Formula & Symmetry & Case & Theory & Result \\
\hline
claudetite (arsenic(III) oxide) & - & p-type conduction & HSE06 with spin–orbit coupling & thermopower at 300 K for a doping level of 1e+18 cm⁻³ 664 uV/K; thermopower at 300 K for a doping level of 1e+19 cm⁻³ 465 uV/K; thermopower at 300 K for a doping level of 1e+20 cm⁻³ 270 uV/K; thermopower at 300 K for a doping level of 1e+21 cm⁻³ 100 uV/K \\
CsAlF4·2H2O & C2/c & free carriers (electrons) & r2SCAN with spin–orbit coupling & thermopower at 300 K for a doping level of 1e+18 cm⁻³ -406 uV/K; thermopower at 300 K for a doping level of 1e+19 cm⁻³ -215 uV/K; thermopower at 300 K for a doping level of 1e+20 cm⁻³ -69 uV/K \\